Computed values

MoO3 (P6/mmm) was studied in r2SCAN shifted to the HSE06 gap, where its calculated absorption onset relative to the band gap equals 1.09 eV, its direct-transition absorption onset at α = 10 × 10⁴ cm⁻¹ equals 2.04 eV, its 589 nm absorption coefficient due to k-conserving transitions equals 23 per μm and its ideal solar cell efficiency η (thickness L = 0.5 μm, direct absorption) equals 9.1 %.
Bi2SrBa3O9 (P-3m1, #164) was studied in r2SCAN shifted to the HSE06 gap, where its calculated absorption onset relative to the band gap equals 0.53 eV, its direct-transition absorption onset at α = 10 × 10⁴ cm⁻¹ equals 2.89 eV, its 589 nm absorption coefficient due to k-conserving transitions equals 1.6 per μm and its ideal solar cell efficiency η (thickness L = 0.5 μm, direct absorption) equals 16.1 %.
Within r2SCAN+U+rVV10 shifted to the HSE06 gap, MoTl3Cl7 (Cm, #8) is found to have a calculated absorption onset relative to the band gap of 0.14 eV, a direct-transition absorption onset at α = 10 × 10⁴ cm⁻¹ of 3.68 eV, a 589 nm absorption coefficient due to k-conserving transitions of 3.9 per μm and an ideal solar cell efficiency η (thickness L = 0.5 μm, direct absorption) of 27.9 %.
Within r2SCAN shifted to the HSE06 gap, potassium silicide (KSi) (I41/acd, #142) is found to have a calculated absorption onset relative to the band gap of 0.23 eV, a direct-transition absorption onset at α = 10 × 10⁴ cm⁻¹ of 2.25 eV, a 589 nm absorption coefficient due to k-conserving transitions of 3.6 per μm and an ideal solar cell efficiency η (thickness L = 0.5 μm, direct absorption) of 19.7 %.